First-principles data

cubic Cd$_3$HgTe$_4$ (P$\bar{4}$3m), electron carriers by HSE06 + spin-orbit coupling => Seebeck coefficient at 900 K and a carrier concentration of 1e+18 cm⁻³ -316 μV K⁻¹, Seebeck coefficient at 900 K and a carrier concentration of 1e+19 cm⁻³ -149 μV K⁻¹
double perovskite TaInSr$_2$O$_6$, electron carriers by HSE06 + spin-orbit coupling => Seebeck coefficient at 900 K and a carrier concentration of 1e+18 cm⁻³ -704 μV K⁻¹, Seebeck coefficient at 900 K and a carrier concentration of 1e+19 cm⁻³ -506 μV K⁻¹, Seebeck coefficient at 900 K and a carrier concentration of 1e+20 cm⁻³ -312 μV K⁻¹, Seebeck coefficient at 900 K and a carrier concentration of 1e+21 cm⁻³ -138 μV K⁻¹
vacancy-ordered double perovskite PdRb$_2$Br$_6$, electron carriers by r²SCAN + spin-orbit coupling (remark: The undoped crystal's own electrons and holes change the coefficient by 10 μV/K or more up to 10¹⁸ per cm³ at 600 K and up to 10¹⁹ at 900 K, and the second set's often at heavier doping and lower temperature too. Those values hang on the gap, and on giving electrons and holes the same relaxation time. r2SCAN usually makes a gap too narrow. HSE06 gives these bands a gap of 1.22 eV) => Seebeck coefficient at 900 K and a carrier concentration of 1e+18 cm⁻³ -194 μV K⁻¹, Seebeck coefficient at 900 K and a carrier concentration of 1e+19 cm⁻³ -268 μV K⁻¹, Seebeck coefficient at 900 K and a carrier concentration of 1e+20 cm⁻³ -237 μV K⁻¹, Seebeck coefficient at 900 K and a carrier concentration of 1e+21 cm⁻³ -80 μV K⁻¹
monoclinic In$_2$S$_5$ (Cc), electron carriers by r²SCAN + spin-orbit coupling => Seebeck coefficient at 900 K and a carrier concentration of 1e+18 cm⁻³ -509 μV K⁻¹, Seebeck coefficient at 900 K and a carrier concentration of 1e+19 cm⁻³ -314 μV K⁻¹, Seebeck coefficient at 900 K and a carrier concentration of 1e+20 cm⁻³ -142 μV K⁻¹
monoclinic C$_7$H$_2$Ag$_2$O$_6$ (C2/c), electron carriers by r²SCAN + spin-orbit coupling (remark: The electrons are so heavy that they may hop rather than move in bands, which the calculation assumes) => Seebeck coefficient at 900 K and a carrier concentration of 1e+18 cm⁻³ -827 μV K⁻¹, Seebeck coefficient at 900 K and a carrier concentration of 1e+19 cm⁻³ -629 μV K⁻¹, Seebeck coefficient at 900 K and a carrier concentration of 1e+20 cm⁻³ -430 μV K⁻¹, Seebeck coefficient at 900 K and a carrier concentration of 1e+21 cm⁻³ -229 μV K⁻¹
rhombohedral SrMgS$_2$O$_8$ (R$\bar{3}$), holes in the valence band by r²SCAN + spin-orbit coupling (remark: The holes are so heavy that they may hop rather than move in bands, which the calculation assumes) => Seebeck coefficient at 900 K and a carrier concentration of 1e+18 cm⁻³ 926 μV K⁻¹, Seebeck coefficient at 900 K and a carrier concentration of 1e+19 cm⁻³ 728 μV K⁻¹, Seebeck coefficient at 900 K and a carrier concentration of 1e+20 cm⁻³ 529 μV K⁻¹, Seebeck coefficient at 900 K and a carrier concentration of 1e+21 cm⁻³ 331 μV K⁻¹
monoclinic AgO, electron carriers by HSE06 + spin-orbit coupling => Seebeck coefficient at 900 K and a carrier concentration of 1e+18 cm⁻³ -274 μV K⁻¹, Seebeck coefficient at 900 K and a carrier concentration of 1e+19 cm⁻³ -463 μV K⁻¹, Seebeck coefficient at 900 K and a carrier concentration of 1e+20 cm⁻³ -317 μV K⁻¹, Seebeck coefficient at 900 K and a carrier concentration of 1e+21 cm⁻³ -134 μV K⁻¹
CaMg2Sb2 (P-3m1), electrons by r²SCAN + spin-orbit coupling (remark: The undoped crystal's own electrons and holes change the coefficient by 10 μV/K or more up to 10¹⁸ per cm³ at 900 K, and the second set's often at heavier doping and lower temperature too. Those values hang on the gap, and on giving electrons and holes the same relaxation time. r2SCAN usually makes a gap too narrow. HSE06 gives these bands a gap of 1.14 eV) => Seebeck coefficient at 900 K and a carrier concentration of 1e+18 cm⁻³ -635 μV K⁻¹, Seebeck coefficient at 900 K and a carrier concentration of 1e+19 cm⁻³ -459 μV K⁻¹, Seebeck coefficient at 900 K and a carrier concentration of 1e+20 cm⁻³ -265 μV K⁻¹, Seebeck coefficient at 900 K and a carrier concentration of 1e+21 cm⁻³ -96 μV K⁻¹